Calculated properties

| compound | system | functional | remark | segregation energy from the film's middle (negative if favorable) [eV per Ta] |
|---|---|---|---|---|
| isolated slab with 6 metal-atom layers built from bulk P42/nmc HfO2 in the (101) orientation | indexed on a 3.6 × 3.6 × 5.2 Å cell, bare, doped with 1 Ta for Hf and 1 N for O per 45 Å² cell, dopants in the second cation layer | r2SCAN on r2SCAN+rVV10 geometries | the same calculation in r2SCAN+rVV10 missed its lab check; includes the doped film's leaving its phase; the doped film is only metastable with the dopants in the middle | -1.16 |